First-principles data

Calculations on AgCs2As (space group Cmcm) with MS-PBEl (remark: doubtful) yield an average electron effective mass of 0.34 m₀.